Simulation summary

At the GGA-PBEsol level, N_i diffusion in Mo (path: the lowest for long-range travel) (remark: this method missed its lab check) shows a migration barrier at a hydrostatic volumetric strain of -1.5% of 0.819 eV, a migration barrier at a hydrostatic volumetric strain of +1.5% of 0.742 eV, a lowest migration barrier over all orientations under -2% biaxial strain in the (110) plane of 0.871 eV, a lowest migration barrier over all orientations under +2% biaxial strain in the (110) plane of 0.908 eV, an activation energy for migration in the most favorable orientation, uniaxially stressed along [100] to -1% strain of 0.813 eV and an activation energy for migration in the most favorable orientation, uniaxially stressed along [100] to +1% strain of 0.909 eV.
According to GGA-PBEsol, V_Al-mediated Mn_Al diffusion in Al (path: the lowest for long-range travel) (remark: a rival form or path lies close; this method missed its lab check) has a migration barrier at a hydrostatic volumetric strain of -1.5% of 1.437 eV, a migration barrier at a hydrostatic volumetric strain of +1.5% of 1.312 eV, a lowest migration barrier over all orientations under +2% biaxial strain in the (111) plane of 1.251 eV, an activation energy for migration in the most favorable orientation, uniaxially stressed along [100] to -1% strain of 1.361 eV and an activation energy for migration in the most favorable orientation, uniaxially stressed along [100] to +1% strain of 1.316 eV.
At the r²SCAN level, V_O-mediated N_O diffusion in hexagonal La2O3 (path: the lowest for long-range travel within one plane, charge -1) (remark: a rival form or path lies close; not checked against measurements) shows a migration barrier at a hydrostatic volumetric strain of -1.5% of 1.759 eV, a migration barrier at a hydrostatic volumetric strain of +1.5% of 1.675 eV, a migration barrier Em (ε_biaxial = -2%, (001) plane) of 1.638 eV, an activation energy for migration in the most favorable orientation, uniaxially stressed along [100] to -1% strain of 1.696 eV and an activation energy for migration in the most favorable orientation, uniaxially stressed along [100] to +1% strain of 1.710 eV.
According to r²SCAN, Ni migration by the interstitial mechanism in 4H-SiC (P63mc) (path: the lowest for long-range travel within one plane, charge 0) (remark: not checked against measurements) has a migration barrier at a hydrostatic volumetric strain of -1.5% of 1.906 eV, a migration barrier at a hydrostatic volumetric strain of +1.5% of 1.694 eV, a migration barrier Em (ε_biaxial = -2%, (001) plane) of 1.900 eV, an activation energy for migration in the most favorable orientation, uniaxially stressed along [100] to -1% strain of 1.792 eV and an activation energy for migration in the most favorable orientation, uniaxially stressed along [100] to +1% strain of 1.734 eV.
According to r²SCAN, K migration by the interstitial mechanism in HfO2 (Pca21) (path: the lowest for long-range travel along one line, charge +1) (remark: a rival form or path lies close; not checked against measurements) has a migration barrier at a hydrostatic volumetric strain of -1.5% of 1.712 eV, a migration barrier at a hydrostatic volumetric strain of +1.5% of 1.617 eV, a migration barrier Em (ε_biaxial = -2%, (001) plane) of 1.549 eV, a migration barrier Em (ε_biaxial = +2%, (001) plane) of 1.840 eV, a hopping barrier at ε = -1% under uniaxial stress σ ∥ [100] of 1.616 eV and a hopping barrier at ε = +1% under uniaxial stress σ ∥ [100] of 1.715 eV.
At the r²SCAN level, V_Ga-mediated B_Ga diffusion in GaN (path: the lowest for long-range travel, charge -3) (remark: a rival form or path lies close; not checked against measurements) shows a migration barrier at a hydrostatic volumetric strain of -1.5% of 2.184 eV, a migration barrier at a hydrostatic volumetric strain of +1.5% of 1.944 eV, a migration barrier Em (ε_biaxial = -2%, (001) plane) of 2.405 eV, a migration barrier Em (ε_biaxial = +2%, (001) plane) of 1.732 eV, an activation energy for migration in the most favorable orientation, uniaxially stressed along [100] to -1% strain of 2.097 eV and an activation energy for migration in the most favorable orientation, uniaxially stressed along [100] to +1% strain of 2.003 eV.
According to r²SCAN, V_O-mediated Cl_O diffusion in cubic In2O3 (path: the lowest for long-range travel, charge +3) (remark: a rival form or path lies close; not checked against measurements) has a migration barrier at a hydrostatic volumetric strain of -1.5% of 2.190 eV, a migration barrier at a hydrostatic volumetric strain of +1.5% of 2.001 eV, a lowest migration barrier over all orientations under -2% biaxial strain in the (001) plane of 2.333 eV, a lowest migration barrier over all orientations under +2% biaxial strain in the (001) plane of 1.980 eV, an activation energy for migration in the most favorable orientation, uniaxially stressed along [110] to -1% strain of 2.091 eV and an activation energy for migration in the most favorable orientation, uniaxially stressed along [110] to +1% strain of 2.004 eV.
According to r²SCAN, N migration by the vacancy mechanism in diamond cubic Si (Fd-3m) (path: the lowest for long-range travel, on Si's site, paired with a vacancy of Si, charge -1) (remark: this method missed its lab check) has a migration barrier at a hydrostatic volumetric strain of -1.5% of 2.891 eV, a migration barrier at a hydrostatic volumetric strain of +1.5% of 2.741 eV, a lowest migration barrier over all orientations under +2% biaxial strain in the (001) plane of 2.590 eV, an activation energy for migration in the most favorable orientation, uniaxially stressed along [110] to -1% strain of 2.723 eV and an activation energy for migration in the most favorable orientation, uniaxially stressed along [110] to +1% strain of 2.716 eV.
At the r²SCAN level, Zn_i diffusion in AlN (path: the lowest for long-range travel within one plane, charge +2) (remark: a rival form or path lies close; not checked against measurements) shows a migration barrier at a hydrostatic volumetric strain of -1.5% of 0.866 eV, a migration barrier at a hydrostatic volumetric strain of +1.5% of 0.744 eV, a migration barrier Em (ε_biaxial = -2%, (001) plane) of 0.693 eV, a migration barrier Em (ε_biaxial = +2%, (001) plane) of 0.888 eV, an activation energy for migration in the most favorable orientation, uniaxially stressed along [100] to -1% strain of 0.799 eV and an activation energy for migration in the most favorable orientation, uniaxially stressed along [100] to +1% strain of 0.828 eV.
At the r²SCAN level, Cl migration by the interstitial mechanism in α-Al2O3 (R-3c) (path: the lowest for long-range travel, charge +1) (remark: a rival form or path lies close; not checked against measurements) shows a migration barrier at a hydrostatic volumetric strain of -1.5% of 1.587 eV, a migration barrier at a hydrostatic volumetric strain of +1.5% of 1.641 eV, a migration barrier Em (ε_biaxial = -2%, (001) plane) of 1.196 eV, an activation energy for migration in the most favorable orientation, uniaxially stressed along [100] to -1% strain of 1.495 eV and an activation energy for migration in the most favorable orientation, uniaxially stressed along [100] to +1% strain of 1.660 eV.
According to r²SCAN, As_i diffusion in sinoite (Si2N2O) (path: the lowest for long-range travel along one line, charge -1) (remark: a rival form or path lies close; it may have changed its form; not checked against measurements) has a migration barrier at a hydrostatic volumetric strain of -1.5% of 0.917 eV, a migration barrier Em (ε_biaxial = -2%, (001) plane) of 1.054 eV and a migration barrier Em (ε_biaxial = +2%, (001) plane) of 0.580 eV.
According to r²SCAN, F_i diffusion in rutile SnO2 (P4_2/mnm, no. 136) (path: the lowest for long-range travel along one line, charge -1) (remark: not checked against measurements) has a migration barrier at a hydrostatic volumetric strain of -1.5% of 0.115 eV, a migration barrier at a hydrostatic volumetric strain of +1.5% of 0.091 eV, a migration barrier Em (ε_biaxial = -2%, (001) plane) of 0.120 eV, a migration barrier Em (ε_biaxial = +2%, (001) plane) of 0.091 eV, an activation energy for migration in the most favorable orientation, uniaxially stressed along [100] to -1% strain of 0.063 eV and an activation energy for migration in the most favorable orientation, uniaxially stressed along [100] to +1% strain of 0.060 eV.
At the GGA-PBEsol level, V_Rh-mediated Pd_Rh diffusion in Rh (path: the lowest for long-range travel) (remark: a rival form or path lies close; this method missed its lab check) shows a migration barrier at a hydrostatic volumetric strain of -1.5% of 2.093 eV, a migration barrier at a hydrostatic volumetric strain of +1.5% of 1.937 eV, a lowest migration barrier over all orientations under -2% biaxial strain in the (111) plane of 2.088 eV, a lowest migration barrier over all orientations under +2% biaxial strain in the (111) plane of 1.813 eV, an activation energy for migration in the most favorable orientation, uniaxially stressed along [100] to -1% strain of 1.969 eV and an activation energy for migration in the most favorable orientation, uniaxially stressed along [100] to +1% strain of 1.882 eV.
According to GGA-PBEsol, Ti migration by the vacancy mechanism in Cu (Fm-3m) (path: the lowest for long-range travel, on Cu's site, paired with a vacancy of Cu) (remark: a rival form or path lies close; this method missed its lab check) has a migration barrier at a hydrostatic volumetric strain of -1.5% of 0.761 eV, a migration barrier at a hydrostatic volumetric strain of +1.5% of 0.703 eV, a lowest migration barrier over all orientations under -2% biaxial strain in the (111) plane of 0.783 eV, a lowest migration barrier over all orientations under +2% biaxial strain in the (111) plane of 0.700 eV, an activation energy for migration in the most favorable orientation, uniaxially stressed along [100] to -1% strain of 0.701 eV and an activation energy for migration in the most favorable orientation, uniaxially stressed along [100] to +1% strain of 0.688 eV.
At the GGA-PBEsol level, V_Ru-mediated Zr_Ru diffusion in Ru (path: the lowest for long-range travel) (remark: a rival form or path lies close; this method missed its lab check) shows a migration barrier at a hydrostatic volumetric strain of -1.5% of 2.748 eV, a migration barrier at a hydrostatic volumetric strain of +1.5% of 2.566 eV, a migration barrier Em (ε_biaxial = -2%, (001) plane) of 2.759 eV, a migration barrier Em (ε_biaxial = +2%, (001) plane) of 2.499 eV, an activation energy for migration in the most favorable orientation, uniaxially stressed along [100] to -1% strain of 2.628 eV and an activation energy for migration in the most favorable orientation, uniaxially stressed along [100] to +1% strain of 2.585 eV.
According to GGA-PBEsol, V_C-mediated O_C diffusion in rock-salt TaC (Fm-3m, no. 225) (path: the lowest for long-range travel) (remark: a rival form or path lies close; not checked against measurements) has a migration barrier at a hydrostatic volumetric strain of -1.5% of 3.423 eV, a migration barrier at a hydrostatic volumetric strain of +1.5% of 3.066 eV, a lowest migration barrier over all orientations under -2% biaxial strain in the (001) plane of 3.325 eV, a lowest migration barrier over all orientations under +2% biaxial strain in the (001) plane of 2.651 eV, an activation energy for migration in the most favorable orientation, uniaxially stressed along [100] to -1% strain of 3.271 eV and an activation energy for migration in the most favorable orientation, uniaxially stressed along [100] to +1% strain of 3.072 eV.
According to r²SCAN, C_i diffusion in zinc-blende BN (path: the lowest for long-range travel, charge 0) (remark: a rival form or path lies close; a doubtful electronic state; not checked against measurements) has a migration barrier at a hydrostatic volumetric strain of -1.5% of 1.826 eV, a migration barrier at a hydrostatic volumetric strain of +1.5% of 1.831 eV, a lowest migration barrier over all orientations under -2% biaxial strain in the (001) plane of 1.964 eV, a lowest migration barrier over all orientations under +2% biaxial strain in the (001) plane of 2.058 eV, an activation energy for migration in the most favorable orientation, uniaxially stressed along [110] to -1% strain of 1.829 eV and an activation energy for migration in the most favorable orientation, uniaxially stressed along [110] to +1% strain of 1.782 eV.
According to r²SCAN, Mn_i diffusion in diamond (C) (path: the lowest for long-range travel, charge 0) (remark: a change of spin could lower the barrier; a doubtful electronic state; this method missed its lab check) has a migration barrier at a hydrostatic volumetric strain of -1.5% of 1.756 eV, a migration barrier at a hydrostatic volumetric strain of +1.5% of 1.621 eV, a lowest migration barrier over all orientations under -2% biaxial strain in the (001) plane of 1.841 eV, a lowest migration barrier over all orientations under +2% biaxial strain in the (001) plane of 1.618 eV, an activation energy for migration in the most favorable orientation, uniaxially stressed along [110] to -1% strain of 1.828 eV and an activation energy for migration in the most favorable orientation, uniaxially stressed along [110] to +1% strain of 1.844 eV.
According to GGA-PBEsol, Mo migration by the vacancy mechanism in alpha-Ti (P63/mmc) (path: the lowest for long-range travel, on Ti's site, paired with a vacancy of Ti) (remark: a rival form or path lies close; this method missed its lab check) has a migration barrier at a hydrostatic volumetric strain of -1.5% of 0.367 eV, a migration barrier at a hydrostatic volumetric strain of +1.5% of 0.401 eV, a migration barrier Em (ε_biaxial = -2%, (001) plane) of 0.294 eV, a migration barrier Em (ε_biaxial = +2%, (001) plane) of 0.504 eV, an activation energy for migration in the most favorable orientation, uniaxially stressed along [100] to -1% strain of 0.403 eV and an activation energy for migration in the most favorable orientation, uniaxially stressed along [100] to +1% strain of 0.484 eV.
According to GGA-PBEsol, V_Ti-mediated Cu_Ti diffusion in TiN (path: the lowest for long-range travel) (remark: a rival form or path lies close; not checked against measurements) has a migration barrier at a hydrostatic volumetric strain of -1.5% of 3.199 eV, a migration barrier at a hydrostatic volumetric strain of +1.5% of 2.831 eV, a lowest migration barrier over all orientations under -2% biaxial strain in the (001) plane of 3.388 eV, a lowest migration barrier over all orientations under +2% biaxial strain in the (001) plane of 2.701 eV, an activation energy for migration in the most favorable orientation, uniaxially stressed along [100] to -1% strain of 3.133 eV and an activation energy for migration in the most favorable orientation, uniaxially stressed along [100] to +1% strain of 2.932 eV.
At the GGA-PBEsol level, O migration by the interstitial mechanism in Ag (Fm-3m) (path: the lowest for long-range travel) (remark: this method missed its lab check) shows a migration barrier at a hydrostatic volumetric strain of -1.5% of 0.529 eV, a migration barrier at a hydrostatic volumetric strain of +1.5% of 0.474 eV, a lowest migration barrier over all orientations under -2% biaxial strain in the (111) plane of 0.442 eV, a lowest migration barrier over all orientations under +2% biaxial strain in the (111) plane of 0.275 eV, an activation energy for migration in the most favorable orientation, uniaxially stressed along [100] to -1% strain of 0.502 eV and an activation energy for migration in the most favorable orientation, uniaxially stressed along [100] to +1% strain of 0.497 eV.
At the r²SCAN level, N_i diffusion in MgO (path: the lowest for long-range travel, charge -1) (remark: a rival form or path lies close; not checked against measurements) shows a migration barrier at a hydrostatic volumetric strain of -1.5% of 1.295 eV, a migration barrier at a hydrostatic volumetric strain of +1.5% of 1.250 eV, a lowest migration barrier over all orientations under -2% biaxial strain in the (001) plane of 1.260 eV, a lowest migration barrier over all orientations under +2% biaxial strain in the (001) plane of 1.196 eV, an activation energy for migration in the most favorable orientation, uniaxially stressed along [110] to -1% strain of 1.280 eV and an activation energy for migration in the most favorable orientation, uniaxially stressed along [110] to +1% strain of 1.207 eV.
At the GGA-PBEsol level, O migration by the vacancy mechanism in θ-TaN (P-6m2) (path: the lowest for long-range travel within one plane, on N's site, paired with a vacancy of N) (remark: a rival form or path lies close; not checked against measurements) shows a migration barrier at a hydrostatic volumetric strain of -1.5% of 3.666 eV, a migration barrier at a hydrostatic volumetric strain of +1.5% of 3.505 eV, a migration barrier Em (ε_biaxial = -2%, (001) plane) of 3.773 eV, a migration barrier Em (ε_biaxial = +2%, (001) plane) of 3.365 eV, an activation energy for migration in the most favorable orientation, uniaxially stressed along [100] to -1% strain of 3.540 eV and an activation energy for migration in the most favorable orientation, uniaxially stressed along [100] to +1% strain of 3.513 eV.
According to r²SCAN, Cl_i diffusion in beta-Ga2O3 (path: the lowest for long-range travel along one line, charge -1) (remark: a rival form or path lies close; not checked against measurements) has a migration barrier at a hydrostatic volumetric strain of -1.5% of 0.208 eV, a migration barrier at a hydrostatic volumetric strain of +1.5% of 0.207 eV, a migration barrier Em (ε_biaxial = -2%, (001) plane) of 0.256 eV, a migration barrier Em (ε_biaxial = +2%, (001) plane) of 0.180 eV, a hopping barrier at ε = -1% under uniaxial stress σ ∥ [100] of 0.182 eV and a hopping barrier at ε = +1% under uniaxial stress σ ∥ [100] of 0.235 eV.
According to RPBE, B_i diffusion in Ni (path: the lowest for long-range travel) (remark: this method missed its lab check) has a migration barrier at a hydrostatic volumetric strain of -1.5% of 1.444 eV, a migration barrier at a hydrostatic volumetric strain of +1.5% of 1.374 eV, a lowest migration barrier over all orientations under -2% biaxial strain in the (111) plane of 1.208 eV, a lowest migration barrier over all orientations under +2% biaxial strain in the (111) plane of 1.147 eV, an activation energy for migration in the most favorable orientation, uniaxially stressed along [100] to -1% strain of 1.359 eV and an activation energy for migration in the most favorable orientation, uniaxially stressed along [100] to +1% strain of 1.370 eV.
According to r²SCAN, Be_i diffusion in HfZrO4 (Pc, no. 7) (an ordered alloy, path: the lowest for long-range travel along one line, charge +2) (remark: a rival form or path lies close; not checked against measurements) has a migration barrier at a hydrostatic volumetric strain of -1.5% of 0.958 eV, a migration barrier at a hydrostatic volumetric strain of +1.5% of 0.963 eV, a migration barrier Em (ε_biaxial = -2%, (001) plane) of 0.936 eV, a migration barrier Em (ε_biaxial = +2%, (001) plane) of 0.957 eV, a hopping barrier at ε = -1% under uniaxial stress σ ∥ [100] of 0.949 eV and a hopping barrier at ε = +1% under uniaxial stress σ ∥ [100] of 0.971 eV.
At the r²SCAN level, V_In-mediated Ge_In diffusion in InP (path: the lowest for long-range travel, charge -2) (remark: this method missed its lab check) shows a migration barrier at a hydrostatic volumetric strain of -1.5% of 2.575 eV, a migration barrier at a hydrostatic volumetric strain of +1.5% of 2.573 eV, a lowest migration barrier over all orientations under -2% biaxial strain in the (001) plane of 2.364 eV, a lowest migration barrier over all orientations under +2% biaxial strain in the (001) plane of 2.431 eV, an activation energy for migration in the most favorable orientation, uniaxially stressed along [110] to -1% strain of 2.516 eV and an activation energy for migration in the most favorable orientation, uniaxially stressed along [110] to +1% strain of 2.556 eV.
According to GGA-PBEsol, W migration by the vacancy mechanism in MnP-type NiSi (Pnma) (path: the lowest for long-range travel along one line, on Ni's site, paired with a vacancy of Ni) (remark: a rival form or path lies close; not checked against measurements) has a migration barrier at a hydrostatic volumetric strain of -1.5% of 1.802 eV, a migration barrier at a hydrostatic volumetric strain of +1.5% of 1.939 eV, a migration barrier Em (ε_biaxial = -2%, (001) plane) of 2.261 eV, a migration barrier Em (ε_biaxial = +2%, (001) plane) of 1.522 eV, a hopping barrier at ε = -1% under uniaxial stress σ ∥ [100] of 1.814 eV and a hopping barrier at ε = +1% under uniaxial stress σ ∥ [100] of 1.929 eV.
At the r²SCAN level, V_Ga-mediated Zr_Ga diffusion in GaAs (path: the lowest for long-range travel, charge -2) (remark: a rival form or path lies close; this method missed its lab check) shows a migration barrier at a hydrostatic volumetric strain of -1.5% of 2.097 eV, a migration barrier at a hydrostatic volumetric strain of +1.5% of 1.980 eV, a lowest migration barrier over all orientations under -2% biaxial strain in the (001) plane of 2.101 eV, a lowest migration barrier over all orientations under +2% biaxial strain in the (001) plane of 1.873 eV, an activation energy for migration in the most favorable orientation, uniaxially stressed along [110] to -1% strain of 2.050 eV and an activation energy for migration in the most favorable orientation, uniaxially stressed along [110] to +1% strain of 1.991 eV.
According to r²SCAN, He migration by the interstitial mechanism in alpha-quartz SiO2 (P3221) (path: the lowest for long-range travel along one line, charge 0) (remark: a loosely converged saddle; an unconfirmed saddle; not checked against measurements) has a migration barrier at a hydrostatic volumetric strain of -1.5% of 0.247 eV, a migration barrier at a hydrostatic volumetric strain of +1.5% of 0.243 eV, a migration barrier Em (ε_biaxial = -2%, (001) plane) of 0.272 eV, a migration barrier Em (ε_biaxial = +2%, (001) plane) of 0.213 eV and an activation energy for migration in the most favorable orientation, uniaxially stressed along [100] to +1% strain of 0.220 eV.
According to r²SCAN, C_i diffusion in rutile GeO2 (P4_2/mnm, no. 136) (path: the lowest for long-range travel, charge +2) (remark: not checked against measurements) has a migration barrier at a hydrostatic volumetric strain of -1.5% of 3.184 eV, a migration barrier at a hydrostatic volumetric strain of +1.5% of 3.128 eV, a migration barrier Em (ε_biaxial = -2%, (001) plane) of 3.086 eV, a migration barrier Em (ε_biaxial = +2%, (001) plane) of 3.135 eV, an activation energy for migration in the most favorable orientation, uniaxially stressed along [100] to -1% strain of 3.204 eV and an activation energy for migration in the most favorable orientation, uniaxially stressed along [100] to +1% strain of 3.211 eV.
At the r²SCAN level, Cr_i diffusion in β-Si3N4 (path: the lowest for long-range travel along one line, charge +2) (remark: the supercell may bias an open shell's anisotropy; not checked against measurements) shows a migration barrier at a hydrostatic volumetric strain of -1.5% of 0.341 eV, a migration barrier at a hydrostatic volumetric strain of +1.5% of 0.317 eV, a migration barrier Em (ε_biaxial = -2%, (001) plane) of 0.393 eV, a migration barrier Em (ε_biaxial = +2%, (001) plane) of 0.261 eV, an activation energy for migration in the most favorable orientation, uniaxially stressed along [100] to -1% strain of 0.357 eV and an activation energy for migration in the most favorable orientation, uniaxially stressed along [100] to +1% strain of 0.346 eV.